Q: What does DD-r²SCAN give for Mg at a substitutional site next to O at a substitutional site in cubic diamond (C) (ground-state configuration in each charge state)?
A: The charge-state transition level (-/2-) referenced to the VBM is 4.15 eV, the pressure coefficient of the (-1/-2) transition level relative to the valence band maximum is 1 meV/GPa and the pressure coefficient of the energy separation from the (-1/-2) level up to the CBM is 5 meV/GPa.

Task: estimate the r2SCAN meta-GGA result for an O atom (bonded to 1 In and 2 Ga at 1.83 to 2.09 Å) (the lower in coupling of 2 such) in amorphous In-Ga mixed oxide with a molar In-to-Ga ratio of 1:2 (sample 5, generated by quenching, no defect introduced) (remark: such values missed their lab check; a learned potential made the glass; the sign means little, as η is near 1).
Answer: C_Q (e²qQ/h) of ¹⁷O -4.85 MHz and ηQ 0.96